Calculated properties

According to DFT (PBEsol), orthorhombic Hf3Ta4TiSi4 (Amm2, no. 38) (biaxially strained by +2% in the (001) plane, cell otherwise fixed) has a density of states within about 0.4 eV of the Fermi energy of 0.556 states/eV per atom, a strain energy per atom of 17.20 meV atom⁻¹ and an average in-plane stress (σxx + σyy)/2 (tensile > 0) of 7.866 GPa.

According to optB86b-vdW, tetragonal Hf4CB (I41md, no. 109) (using the Hf4CN cell parameters) has a density of states within about 0.4 eV of the Fermi energy of 0.744 states/eV per atom.